Computed values

rosiaite-type lead metaantimonate, at 6 gigapascals by PBEsol (remark: without LO-TO splitting) -> highest zone-center phonon 664 cm⁻¹